crystal; symmetry; system; method; remark; result
GaAlIn2Ni12; I4/mmm, tetragonal; -2.4% biaxial strain parallel to (001), zero out-of-plane strain; PET-OMat-S (machine-learned potential); -; "strain energy per atom 16.74 meV per atom; mean in-plane stress σ∥ (positive = tensile) -9.774 GPa"
Cu4Co; P42/m, tetragonal; -; MACE-MPA-0 (machine-learned potential); without LO-TO splitting; ω_max(Γ) 239 cm⁻¹
Al4CuCo3; P2/m, monoclinic; +2.4% strain applied along the [001] axis; LAK; -; average DOS within approximately ±0.2 eV of the Fermi level 0.483 states/eV per atom
HfPdAuAl; F-43m; -; HSE06 hybrid DFT; -; bulk modulus K 160 GPa
In3Ni2Zr; P6/mmm, hexagonal; -; HSE06 hybrid DFT; -; calculated bandgap 0.00 eV
Al5FeMn2; Amm2, orthorhombic; -; DFT (PBEsol); -; "average DOS within approximately ±0.4 eV of the Fermi level 0.617 states/eV per atom; degree of spin polarisation around EF -25.67 %; largest single-site spin moment (m_max) 2.254 Bohr magnetons"
Cd3HgS3Se; P4/mmm; -; TM; doubtful; extinction coefficient κ (λ = 589 nm) 0.288
InKBr3; R3, rhombohedral; -; TASK; -; electron band mass 0.58 mₑ
Al5InAs3P3; P3m1, trigonal; at a pressure of 1.5 GPa; DFT (PBEsol); -; cell volume per atom 22.0 Å³/atom
TiMo2; P63/mmc; on the lattice of TiCr2; DFT (PBEsol); -; average DOS within approximately ±0.4 eV of the Fermi level 0.740 states/eV per atom
Si2SO3; C2, monoclinic; C2 ordered phase, 38% dissimilar pairs; DFT (PBEsol); -; formation energy from the elements -2.29 eV/atom
GaBN2; P-4m2, tetragonal; -1% strain applied along the [110] axis; SCAN; doubtful: the result may have an error that comes from the set-up or the analysis; electron band mass 0.46 mₑ